DFT results

Compound & Symmetry & Case & Theory & Density of electronic states g(E) within roughly 0.4 eV on either side of the Fermi level [states/eV per atom] \\
\hline
CdMgSn & P4/nmm & on the lattice of CdMnSn & TASK & 0.331 \\